DFT (r2SCAN) gives Ti8Ta (space group I4/mmm) a reflectance (450 nm) of 50 %, a reflectance (550 nm) of 50 %, a reflectance (633 nm) of 53 % and a reflectance (650 nm) of 53 %.
DFT (r2SCAN) predicts that PbCdTeO6 (space group P-31c) has an electron mass (in the ab plane) of 0.22 m_e and an electron mass (along c) of 0.27 m_e.
DFT (r2SCAN) gives SrPtAuGa2 (space group P4/nmm) a mean Bader basin volume (Sr) of 18.3 Å³, a mean Bader basin volume (Pt) of 27.8 Å³, a mean Bader basin volume (Au) of 25.2 Å³ and a mean Bader basin volume (Ga) of 15.9 Å³.
DFT (r2SCAN) gives Ti8C3N3S2 (space group P-3m1) an interband ε2 (3 eV) of 12 and an interband ε2 (5 eV) of 9.6.
DFT (r2SCAN) gives Fe5Zr (space group P6/mmm) a site moments (Zr) of -0.62 μB.
DFT (r2SCAN) predicts that Ga3PtTa2 (space group P63/mmc) has a colour CIELAB (L*) of 75, a colour CIELAB (a*) of -1, a colour CIELAB (b*) of -2 and a colour CIELAB (C*) of 2.
r2SCAN+rVV10 predicts that C14H9CuN6S (space group P-1) has a formation energy of 0.07 eV/atom.
r2SCAN+U predicts that Mn7(PO4)6 (space group P-1) has a bulk modulus of 75 GPa.
DFT (r2SCAN) gives Ir3NiLa2Si4 (space group P-4m2) a quadrupole coupling size (Ni) of 15.1 MHz and a highest NQR line (Ni) of 7.57 MHz.
DFT (r2SCAN) gives V6MnSi (space group Pm-3) a site moments (V) of -0.27 μB and a site moments (Mn) of 2.24 μB.
DFT (r2SCAN) predicts that MgRbHF2 (space group P4/mmm) has a theoretical band gap of 6.23 eV.
DFT (r2SCAN) gives Sn2PtNiLa (space group P21/m) an interband ε2 (0.5 eV) of 62, an interband ε2 (0.75 eV) of 44, an interband ε2 (1 eV) of 32, an interband ε2 (1.25 eV) of 24, an interband ε2 (1.5 eV) of 19 and an interband ε2 (2 eV) of 13.
DFT (r2SCAN) gives the Mössbauer signal from 121Sb nuclei in Ga3Pd12Sb (space group P4/mmm) an isomer shift against InSb (Sb) of 0.29 mm/s, a quadrupole coupling (Sb) of -1.16 mm/s, a field gradient Vzz (Sb) of 2.65 ×10²¹ V/m² and a field gradient's asymmetry (Sb) of 0.00.
DFT (r2SCAN) gives AlCrVC (space group R3m) a net magnetic moment of 0.00 μB/atom.
r2SCAN+rVV10 shifted to the HSE06 gap predicts that Na2TbInCl6 (space group R3) has a refractive index at long wavelengths of 1.79, an electronic permittivity of 3.20, a refractive index at 589 nm of 1.83, a birefringence at long wavelengths of 0.011, a birefringence at 589 nm of 0.009 and a Abbe number of 23.
DFT (r2SCAN) predicts that AuLaCaSi3 (space group Fmmm) has a mean Bader charge (Ca) of 1.41 e, a mean Bader charge (La) of 1.54 e, a mean Bader charge (Au) of -1.52 e and a mean Bader charge (Si) of -0.48 e.
DFT (r2SCAN) predicts that Y2Ti2Ge2N (space group I4/mmm) has a bulk modulus of 106 GPa.
r2SCAN+rVV10 gives C15H13N3O5 (space group P-1) a mean Bader charge (C) of 0.23 e, a mean Bader charge (H) of 0.19 e, a mean Bader charge (O) of -0.94 e and a mean Bader charge (N) of -0.44 e.
DFT (r2SCAN) predicts that GaZr5Si3 (space group P63/mcm) has a nearest neighbours (Zr–Ga) of 2.68 Å, a nearest neighbours (Zr–Si) of 2.79 Å and a nearest neighbours (Zr–Zr) of 2.84 Å.
DFT (r2SCAN) predicts that Mg3VN3 (space group Cmcm) has an electron density of states mass of 0.96 m_e, an effective density of conduction states at 300 K of 2.3e+19 per cm³, a distance to the next conduction band of 0.00 eV, a hole mass of 0.41 m_e, a hole density of states mass of 6.6 m_e and an effective density of valence states at 300 K of 4.3e+20 per cm³.
DFT (r2SCAN) gives LaRb2CsF6 (space group C2/m) an electron mass (at 15° from a) of 0.54 m_e, an electron mass (along b) of 0.55 m_e and an electron mass (at 15° from the normal to the ab plane) of 0.62 m_e.
DFT (r2SCAN) predicts that Mg5CuAg4 (space group P4/mmm) (remark: metallic, and in good metals electrons carry most of the heat) has a bulk over shear modulus of 2.13, a longitudinal sound speed of 4.47 km/s, a transverse sound speed of 2.40 km/s, a mean sound speed of 2.68 km/s, a Debye temperature of 308 K and a minimum lattice thermal conductivity of 0.77 W/(m K).
hybrid DFT (HSE06) predicts that LiSrP3O9 (space group P-1) has a theoretical band gap of 7.64 eV.
DFT (r2SCAN) gives Ni3Al9Si (space group P63/mmc) an interband ε2 (3 eV) of 14 and an interband ε2 (5 eV) of 8.0.
r2SCAN+rVV10 gives C12H8Cl2N4Pd (space group P21/c) an electrons per atom (filled shells, Pd 4d) of 8.7, a band centre from the valence band top (filled shells, Pd 4d) of -1.94 eV, an electrons per atom (filled shells, C 2p) of 2.4, a band centre from the valence band top (filled shells, C 2p) of -5.53 eV, an electrons per atom (filled shells, N 2p) of 3.3 and a band centre from the valence band top (filled shells, N 2p) of -4.64 eV.
DFT (r2SCAN) predicts that Au5Sb (space group C2/m) has a formation energy of 0.08 eV/atom.
r2SCAN+rVV10 gives HgLi2SI2 (space group Cmc21) a formation energy of -0.99 eV/atom.
r2SCAN+U+rVV10 predicts that Fe2CaRbI8 (space group P1) has an electrons per atom (filled shells, Rb 4p) of 6.0, a band centre from the valence band top (filled shells, Rb 4p) of -10.64 eV, an electrons per atom (filled shells, Fe 3d) of 6.2, a band centre from the valence band top (filled shells, Fe 3d) of -4.87 eV, an electrons per atom (filled shells, I 5p) of 5.5 and a band centre from the valence band top (filled shells, I 5p) of -1.79 eV.
r2SCAN+rVV10 gives In2BaTe2S2 (space group Cccm) a quadrupole coupling size (In) of 129 MHz, a highest NQR line (In) of 21.4 MHz, a field gradient Vzz (Te) of -35.3 ×10²¹ V/m², a field gradient's asymmetry (Te) of 0.58, a field gradient Vzz (S) of -9.50 ×10²¹ V/m² and a field gradient's asymmetry (S) of 0.49.
DFT (r2SCAN) gives Ti5P3O (space group P63/mcm) a resistivity times mean free path along worst axis of 29.1 ×10⁻¹⁶ Ω m².
DFT (r2SCAN) gives Ir9LaCa2 (space group R-3m) a nearest neighbours (Ir–Ir) of 2.62 Å, a nearest neighbours (La–Ir) of 3.08 Å and a nearest neighbours (Ca–Ir) of 3.09 Å.
DFT (r2SCAN) gives Ag2Pt5Mn (space group I4/mmm) a plasma frequency of 4.54 eV, a rms Fermi velocity of 4.54 ×10⁵ m/s, a resistivity times mean free path of 13.3 ×10⁻¹⁶ Ω m², a lowest plasma frequency of 3.20 eV, a highest plasma frequency of 5.08 eV and a resistivity times mean free path along best axis of 10.7 ×10⁻¹⁶ Ω m².